Within B3LYP-D4/C-PCM, the second transition state for Ti–O bond breaking in TiO2 wet etching by aqueous F⁻ (cluster model Ti(OH)3-OTi(OH)3) (4 further explicit waters, etchant at 1 mol/L, a path on which the metal first binds the new group; at this point: Ti-O breaks) is found to have a Ti-O distance (bond to the leaving group) of 2.765 Å and a magnitude of the imaginary frequency of 60 cm-1.